Calculated properties

compound; case; functional; remark; electronic energy of the second intermediate relative to the separated reactants (adduct) [kJ/mol]
H2SO4-mediated Si–O bond scission in the SiO2 model cluster Si(OSiH3)2F-OSiH3 in water; with 3 extra water molecules treated explicitly, 1 mol L⁻¹ preassembled etchant, via an associative pathway; ωB97M-V/SMD//B3LYP-D4; this method missed its lab check; 7.9